DFT results

Ag(001) bonded to CoSi(001) (FeSi type) / r²SCAN+rVV10 / interfacial cleavage energy 2.19 J/m^2 / metal–substrate work of adhesion Wa (not exceeding 2σ_metal) 2.19 J/m^2 / wetting angle θ 46 deg / metal–substrate distance 2.04 Å
Zr in contact with BP(110) / DFT (r2SCAN) / interfacial energy -1.54 J/m^2